DFT results

[DFT-r2SCAN] K2Li8TaNbO10 (P1, #1), (010) biaxial strain, ε = +1.6% (remark: doubtful): average electron effective mass = 5.09 m_e
[DFT-PBEsol] anatase HfO2 (I41/amd): average electron effective mass = 0.58 m_e